* amorphous carbon hydrogenated to 36 at.% H (model composition C96H54), one CH4 molecule, static geometry at the minimum-energy site of one simulation cell, centre 2.32 Å from the closest atom of the guest-free glass, closest contact H···H = 1.84 Å: r2SCAN+rVV10 (remark: the glass is a bond-switching model) rigid-host harmonic frequency ω of guest mode 7 (in descending order of frequency) 1340 cm^-1, rigid-host harmonic frequency ω of guest mode 8 (in descending order of frequency) 1320 cm^-1, rigid-host harmonic frequency ω of guest mode 9 (in descending order of frequency) 1320 cm^-1, rigid-host harmonic frequency ω of guest mode 10 (in descending order of frequency) 430 cm^-1, rigid-host harmonic frequency ω of guest mode 11 (in descending order of frequency) 380 cm^-1, rigid-host harmonic frequency ω of guest mode 12 (in descending order of frequency) 310 cm^-1
* organosilicate glass (SiCOH) with 25% of the bridging O atoms replaced by CH2 (Si32C16O48H32 supercell), one CO2 molecule, at one cell's bottleneck, in a ring of 8 Si and 8 O atoms, centred 2.13 Å from the nearest atom of the undisturbed glass, closest contact O to H 2.10 Å, at the transition state: r2SCAN+rVV10 (remark: the glass is a bond-switching model) highest harmonic normal-mode frequency of the gas species with the glass network fixed 2420 cm^-1, 2nd highest harmonic normal-mode frequency of the gas species with the glass network fixed 1360 cm^-1, 3rd highest guest harmonic frequency in the frozen-host approximation 630 cm^-1, rigid-host harmonic frequency ω of guest mode 4 (in descending order of frequency) 630 cm^-1, rigid-host harmonic frequency ω of guest mode 5 (in descending order of frequency) 210 cm^-1, rigid-host harmonic frequency ω of guest mode 6 (in descending order of frequency) 190 cm^-1
* methyl-terminated OSG (SiCOH) with Me/Si = 1.0 (Si22C22O33H66 cell), one HF molecule, static geometry at the minimum-energy site of one simulation cell, centre 1.72 Å from the closest atom of the guest-free glass, closest contact H···O = 1.62 Å: r2SCAN+rVV10 (remark: the glass is a bond-switching model) highest harmonic normal-mode frequency of the gas species with the glass network fixed 3370 cm^-1, 2nd highest harmonic normal-mode frequency of the gas species with the glass network fixed 840 cm^-1, 3rd highest guest harmonic frequency in the frozen-host approximation 740 cm^-1, rigid-host harmonic frequency ω of guest mode 4 (in descending order of frequency) 200 cm^-1, rigid-host harmonic frequency ω of guest mode 5 (in descending order of frequency) 130 cm^-1
* glassy SiO2, one Cl2 molecule, static geometry at the minimum-energy site of one simulation cell, centre 3 Å from the closest atom of the guest-free glass, closest contact Cl···O = 2.80 Å: r2SCAN+rVV10 (remark: a learned potential made the glass) highest harmonic normal-mode frequency of the gas species with the glass network fixed 550 cm^-1, 2nd highest harmonic normal-mode frequency of the gas species with the glass network fixed 140 cm^-1, 3rd highest guest harmonic frequency in the frozen-host approximation 120 cm^-1, rigid-host harmonic frequency ω of guest mode 4 (in descending order of frequency) 80 cm^-1, rigid-host harmonic frequency ω of guest mode 5 (in descending order of frequency) 70 cm^-1, rigid-host harmonic frequency ω of guest mode 6 (in descending order of frequency) 60 cm^-1
* amorphous SiO2 network averaging 1/6 OH group per Si atom (model stoichiometry Si36O75H6), one HF molecule, saddle point at a single cell's diffusion bottleneck, in an Si9O9 ring, centered 2.63 Å from the closest atom of the guest-free glass, closest contact d(H–O) = 1.72 Å: r2SCAN+rVV10 (remark: the glass is a bond-switching model; a lower path may be missing) highest harmonic normal-mode frequency of the gas species with the glass network fixed 3700 cm^-1, 2nd highest harmonic normal-mode frequency of the gas species with the glass network fixed 670 cm^-1, 3rd highest guest harmonic frequency in the frozen-host approximation 570 cm^-1, rigid-host harmonic frequency ω of guest mode 4 (in descending order of frequency) 190 cm^-1, rigid-host harmonic frequency ω of guest mode 5 (in descending order of frequency) 100 cm^-1
* organosilicate glass (SiCOH) with CH3/Si = 2/3 (Si27C18O45H54 model), one Xe atom, at the TS, bottleneck of one cell, d(center–nearest atom) = 1.74 Å in the unperturbed host, guest–host d_min = 2.88 Å for Xe···H: r2SCAN+rVV10 (remark: the glass is a bond-switching model; the top is approximate, as no saddle converged) highest harmonic normal-mode frequency of the gas species with the glass network fixed 70 cm^-1, 2nd highest harmonic normal-mode frequency of the gas species with the glass network fixed 60 cm^-1
* phosphosilicate glass (P/Si molar ratio 0.125, simulated as Si32P4O74), one Xe atom, at the transition state in one cell's bottleneck window, ringed by 9 silicon, 1 phosphorus and 10 oxygen atoms, centered 2.21 Å from the nearest atom of the unperturbed matrix, closest approach 2.89 Å between xenon and oxygen: r2SCAN+rVV10 (remark: the glass is a bond-switching model) highest harmonic normal-mode frequency of the gas species with the glass network fixed 160 cm^-1, 2nd highest harmonic normal-mode frequency of the gas species with the glass network fixed 100 cm^-1
* amorphous H12Si108 (a-Si:H, 10 at.% H), one CH4 molecule, static geometry at the minimum-energy site of one simulation cell, centre 2.53 Å from the closest atom of the guest-free glass, closest contact H···H = 2.21 Å: r2SCAN+rVV10 (remark: a learned potential made the glass) rigid-host harmonic frequency ω of guest mode 13 (in descending order of frequency) 150 cm^-1, rigid-host harmonic frequency ω of guest mode 14 (in descending order of frequency) 130 cm^-1, rigid-host harmonic frequency ω of guest mode 15 (in descending order of frequency) 90 cm^-1